Simulation summary

crystal; symmetry; case; method; density of states within about 0.2 eV of the Fermi energy [states/eV per atom]; energy relative to the unstrained structure [meV per atom]; avg. in-plane stress (+ = tension) [GPa]
BaSrIrMg; R3m; -2.4% equibiaxial strain in (0001); r2SCAN; 0.762; 11.35; -2.033